| Compound | Space group | System | measured | Functional | Formation energy per atom [eV/atom] |
|---|---|---|---|---|---|
| CuMn4Ge3O12 | P1 | - | - | r2SCAN meta-GGA | -1.8 |
| CsWOF5 | P1, No. 1 | - | - | HSE06+D3 | -2.8 |
| K3CuCoO4 | P-1, No. 2 | - | - | r2SCAN meta-GGA | -1.3 |
| Na3NiO3 | Pc, No. 7 | - | - | r2SCAN meta-GGA | -1.4 |
| Fe2ScF9 | P-3m1, No. 164 | - | - | r2SCAN+U | -3.2 |
| Y8Rh3Si9 | Pm | - | - | r2SCAN meta-GGA | -1.0 |
| Co2C (dicobalt carbide) | Pnnm, No. 58 | - | formation enthalpy = 16.8 kJ/mol (298 K) | r2SCAN meta-GGA | 0.3 |
| Ra3GeO5 | I4/mcm, No. 140 | NSP calculation | - | r2SCAN meta-GGA | -2.6 |
| NiS4 | P2/m | - | - | r2SCAN+rVV10 | -0.2 |
| NiZr4S8 | P3m1, No. 156 | - | - | r2SCAN meta-GGA | -1.7 |
| CsInTe2 | C2/c, No. 15 | - | - | r2SCAN meta-GGA | -0.9 |
| CaCo2Ni3 | P6/mmm, No. 191 | - | - | r2SCAN meta-GGA | 0.0 |
| SrMgS2 | P6_3mc, No. 186 | - | - | r2SCAN+rVV10 | -1.9 |
| Eu2MoO6 | I-42m | - | - | r2SCAN meta-GGA | -2.7 |
| TmMnGe | Pnma | - | - | r2SCAN meta-GGA | -0.7 |
| V3GeH2 | Ama2, No. 40 | - | - | r2SCAN meta-GGA | -0.3 |
| Y2BrCl2 | C2/m, No. 12 | - | - | HSEsol | -2.0 |
| Ag7ZrF15 | Cm, No. 8 | - | - | r2SCAN meta-GGA | -1.9 |
| Eu3FeO6 | Cmc2_1, No. 36 | - | - | r2SCAN meta-GGA | -2.8 |
| MnFe2O2F4 | Pnnm, No. 58 | - | - | r2SCAN+U+rVV10 | -2.4 |
| PtCuBe2 | Fm-3m, No. 225 | - | - | r2SCAN meta-GGA | -0.5 |
| KMn2P2 | P-3m1, No. 164 | - | - | r2SCAN meta-GGA | -0.6 |
| NiPtRh2O6 | R3 | - | - | r2SCAN+U | -0.9 |
| Y2C6Te3 | P-3m1 | - | - | r2SCAN meta-GGA | -0.7 |